Computed values

Formula & Symmetry & System & Theory & ∫(ρ↑ − ρ↓) dV over the atom's Voronoi cell [electrons] \\
\hline
monoclinic hafnium(IV) oxide & P2$_{1}$/c & Ta-Y pair ($\mathrm{Ta_{Hf}}$–$\mathrm{Y_{Hf}}$), charge +1, spin 1/2, about C1 symmetry, nucleus: Ta with 7 O at 1.90 to 2.20 Å, part of the defect, 3.71 Å from the atom with the most spin & r2SCAN on HSE06 geometries & -0.002 \\